ZrPtIn (110) surface [F-43m], 4.5 Å thick film by DFT-PBEsol → work function 4.37 eV
TiRu2Pt2Al3 (110) surface [P4mm], 8.7 Å thick film by DFT-r2SCAN → work function 4.67 eV
ZrTi2V2N5 (110) surface [I4/mmm], 8.5 Å thick film by DFT-PBEsol → work function 2.94 eV
Rh4Ni [I4/mmm], (101) surface, 7.9 Å film by HSE12s (remark: doubtful: the run may have ended in a false, metastable or unconverged electronic or spin state) → work function 4.34 eV